Calculations on the (110) Mg1 Pt1 Rh1 Sc1 surface [F-43m] (thickness t = 8.9 Å) with DFT-HSE06 (remark: doubtful) yield a density of states within about 0.2 eV of the Fermi level of 0.313 states/eV per atom.

Calculations on a nanosheet of Se6 Ta1 Zr2 [R-3] (layer count 1) with HISS+SOC (remark: doubtful: the average over energy may be far from the value at the Fermi level itself, and can even change the other way) yield a density of states within about 0.2 eV of the Fermi level of 0.331 states/eV per atom.

With DFT-HSE06, we obtain for the (311) Ag surface (thickness t = 12.2 Å) a density of states within about 0.2 eV of the Fermi level of 0.218 states/eV per atom.

Calculations on the (110) Al2 Co2 Ni1 Pt1 surface [P4mm] (thickness t = 7.9 Å) with DFT-PBEsol yield a density of states within about 0.2 eV of the Fermi level of 0.878 states/eV per atom, a spin polarisation near the Fermi level of -27.25 % and a largest spin moment on one atom of 1.283 μB.

Calculations on the (101) surface of Nb5AlSn2 [I4/mcm] (11.6 Å film) with HISS yield a density of states within about 0.2 eV of the Fermi level of 0.476 states/eV per atom.

Calculations on a (110) film of WRh8 (about 11 Å thick ({100} on the underlying cubic axes), with Co for the outermost Rh) with DFT-PBEsol yield a density of states within about 0.2 eV of the Fermi level of 1.435 states/eV per atom, a spin polarisation near the Fermi level of -37.92 % and a largest spin moment on one atom of 1.654 μB.

With DFT-HSE06, we obtain for Cu1 Mg1 Rh1 Sn1 [F-43m] a density of states within about 0.2 eV of the Fermi level of 0.317 states/eV per atom and a mean Fermi velocity of 10.24 10⁵ m/s.

Calculations on the (100) surface of CaPdAgSi2 [I-4m2] (10.5 Å film) with rMS-RPBEl yield a density of states within about 0.2 eV of the Fermi level of 0.501 states/eV per atom.

Calculations on the (11-20) Ag1 Al4 Cu1 surface [P3m1] (thickness t = 4.2 Å) with DFT-HSE06 (remark: doubtful: the cells may differ in a second way, such as a distortion that only some of them made, so their differences needn't come from the stated change) yield a density of states within about 0.2 eV of the Fermi level of 0.397 states/eV per atom.

With HISS, we obtain for the (100) surface of ScTi2PtN [I4/mcm] (5.7 Å film) a density of states within about 0.2 eV of the Fermi level of 0.335 states/eV per atom.

Calculations on BeCu [Pm-3m] with DFT-PBEsol yield a density of states within about 0.2 eV of the Fermi level of 0.244 states/eV per atom and a mean Fermi velocity of 11.18 10⁵ m/s.

With DFT-HSE06, we obtain for the (001) Hf2 Ni2 Ti1 surface [Immm] (thickness t = 12.6 Å) a density of states within about 0.2 eV of the Fermi level of 0.846 states/eV per atom.